unsupported (010) nanosheet comprising 6 cationic layers of orthorhombic Pca21-Hf0.5Zr0.5O2, polar axis along c, alternating Hf and Zr planes, 4 H2O adsorbed per 27 Å² surface cell on each side / r²SCAN+rVV10 (remark: not checked against measurements) / ⟨d_bond⟩ in cation layer 1 from the surface (both faces averaged): 2.132 angstrom / ⟨d_bond⟩ in cation layer 2 from the surface (both faces averaged): 2.141 angstrom / ⟨d_bond⟩ in cation layer 3 from the surface (both faces averaged): 2.140 angstrom
the gas-phase reaction Si(iPr)(OMe)3 → SiH(OMe)3 + propene / ωB97M(2)//PBE0-D3(BJ) (remark: not checked against measurements) / ΔrH(298 K): 122.2 kJ mol⁻¹
surface-bound SiH3N(CH3)2 on silicon-terminated CoSi2(111) / rev-vdW-DF2 (remark: this method missed its lab check on binding energies) / G_ads (harmonic), 10 Pa, 200 °C: 0.41 eV / G_ads (harmonic), 10 Pa, 300 °C: 0.69 eV / G_ads (harmonic), 10 Pa, 400 °C: 0.97 eV
the gas-phase reaction HfCl4 + Si(OH)(NH2)3 → Hf(OSi(NH2)3)Cl3 + HCl, second reactant: a molecular model of a silanol on nitride; surface modeled: silicon nitride / transition-state theory with Eckart tunneling on ωB97M-V//ωB97X-D3(BJ) (remark: not checked against measurements; another of the model's groups binds in the highest saddle, which may lie too low; overstated, as the saddle lies below the reactants) / decadic logarithm of the fraction of reactive collisions in the infinite-pressure limit at 100 °C: -0.1 / decadic logarithm of the fraction of reactive collisions in the infinite-pressure limit at 200 °C: -0.8 / decadic logarithm of the fraction of reactive collisions in the infinite-pressure limit at 300 °C: -1.7 / decadic logarithm of the fraction of reactive collisions in the infinite-pressure limit at 400 °C: -2.5